First-principles data

r2SCAN-D4//ωB97X-D3(BJ) predicts that the gas-phase dissociation SiBr(OMe)3 → Si(OMe)3 + Br (remark: not checked against measurements) has a BDE(0 K) of 4.32 eV. PBE0-D3(BJ) gives gaseous Fe(dmp)3 (dmp: 3-dimethylaminopropyl) (remark: a ground state's spin is unsure) a d<sub>min</sub>(Fe-C), central atom to ligand of 2.012 Å, a r<sub>max</sub>(Fe–C), central atom to ligand of 2.058 Å, a d<sub>min</sub>(Fe-N), central atom to ligand of 2.238 Å, a r<sub>max</sub>(Fe–N), central atom to ligand of 2.934 Å, an IAO partial charge of the central Fe atom of 1.24 e and a Bader partial charge on the Fe centre of 1.20 e.